First-principles data

r²SCAN predicts that 2H-MoTe2 (P63/mmc) has an electron DOS mass of 1.77 m₀, an electron effective mass in the lightest direction of 0.51 m₀, a maximum directional electron effective mass of 0.55 m₀, a vertical energy gap from the conduction band edge to the next band up of 0.75 eV, a hole density-of-states effective mass of 1.71 m₀ and a lowest hole effective mass in any crystal direction of 1.08 m₀.
r²SCAN predicts that La₂O₂Te (I4/mmm, no. 139) has an electron DOS mass of 4.04 m₀, an electron effective mass in the lightest direction of 1.52 m₀, a maximum directional electron effective mass of 3.12 m₀, a vertical energy gap from the conduction band edge to the next band up of 0.11 eV, a hole density-of-states effective mass of 3.34 m₀ and a lowest hole effective mass in any crystal direction of 0.42 m₀.
r2SCAN+D4 predicts that HgICl (Pmmn, no. 59) has an electron DOS mass of 0.25 m₀, a smallest splitting between the lowest and next conduction bands near the conduction band minimum of 1.21 eV, an electron effective mass in the lightest direction of 0.18 m₀, a maximum directional electron effective mass of 0.32 m₀, a vertical energy gap from the conduction band edge to the next band up of 1.37 eV and a hole density-of-states effective mass of 2.36 m₀.
r2SCAN+rVV10 gives KFeSe2 (C2/c) an electron DOS mass of 4.33 m₀, an electron effective mass in the lightest direction of 2.25 m₀, a maximum directional electron effective mass of 9.23 m₀, a vertical energy gap from the conduction band edge to the next band up of 0.13 eV, a hole density-of-states effective mass of 1.93 m₀ and a lowest hole effective mass in any crystal direction of 0.65 m₀.
r²SCAN gives wurtzite-derived Zn₃MoN₄ an electron DOS mass of 4.02 m₀, an electron effective mass in the lightest direction of 1.37 m₀, a maximum directional electron effective mass of 2.67 m₀, a vertical energy gap from the conduction band edge to the next band up of 0.00 eV, a hole density-of-states effective mass of 1.59 m₀ and a lowest hole effective mass in any crystal direction of 1.44 m₀.
r²SCAN gives rutile-type ZrO₂ (P4₂/mnm, no. 136) an electron DOS mass of 3.08 m₀, an electron effective mass in the lightest direction of 0.91 m₀, a maximum directional electron effective mass of 1.05 m₀, a vertical energy gap from the conduction band edge to the next band up of 0.19 eV, a hole density-of-states effective mass of 1.95 m₀ and a lowest hole effective mass in any crystal direction of 1.89 m₀.
r²SCAN gives half-Heusler TiIrSb an electron DOS mass of 1.46 m₀, an electron effective mass in the lightest direction of 0.71 m₀, a maximum directional electron effective mass of 0.71 m₀, a vertical energy gap from the conduction band edge to the next band up of 0.61 eV, a hole density-of-states effective mass of 3.29 m₀ and a lowest hole effective mass in any crystal direction of 0.92 m₀.
r2SCAN+rVV10 gives KMn₄As₃ (P4/mmm, no. 123) an electron DOS mass of 6.85 m₀, an electron effective mass in the lightest direction of 1.81 m₀, a maximum directional electron effective mass of 5.77 m₀, a vertical energy gap from the conduction band edge to the next band up of 0.43 eV, a hole density-of-states effective mass of 2.93 m₀ and a lowest hole effective mass in any crystal direction of 0.55 m₀.
r²SCAN gives Na₃Li₂ReO₆ (C2/m, no. 12) an electron DOS mass of 4.25 m₀, an electron effective mass in the lightest direction of 2.08 m₀, a maximum directional electron effective mass of 2.97 m₀, a vertical energy gap from the conduction band edge to the next band up of 0.32 eV, a hole density-of-states effective mass of 11.72 m₀ and a lowest hole effective mass in any crystal direction of 2.78 m₀.
r²SCAN gives LiSbO3 (R3c) an electron DOS mass of 0.48 m₀, an electron effective mass in the lightest direction of 0.39 m₀, a maximum directional electron effective mass of 0.54 m₀, a vertical energy gap from the conduction band edge to the next band up of 4.83 eV, a hole density-of-states effective mass of 8.51 m₀ and a lowest hole effective mass in any crystal direction of 2.50 m₀.
r2SCAN+rVV10 gives hexagonal antiperovskite Ba3SbN (P63/mmc) an electron DOS mass of 0.75 m₀, an electron effective mass in the lightest direction of 0.31 m₀, a maximum directional electron effective mass of 1.36 m₀, a vertical energy gap from the conduction band edge to the next band up of 0.00 eV, a hole density-of-states effective mass of 0.33 m₀ and a lowest hole effective mass in any crystal direction of 0.19 m₀.
r2SCAN+rVV10 predicts that CaPbSb₂Br₄ (P2₁/m, no. 11) has an electron DOS mass of 0.48 m₀, an electron effective mass in the lightest direction of 0.18 m₀, a maximum directional electron effective mass of 9.21 m₀, a vertical energy gap from the conduction band edge to the next band up of 0.31 eV, a hole density-of-states effective mass of 3.86 m₀ and a lowest hole effective mass in any crystal direction of 2.89 m₀.